DFT results

cubic nickel monoaluminide (Pm-3m, #221), Mg randomly substituted for Al, 12% of Al sites, equivalent to 6.1 per 100 total lattice sites
functional: LDA on PBEsol geometries
g(E_F), electronic density of states per atom at the Fermi level: 0.43 states/(eV atom)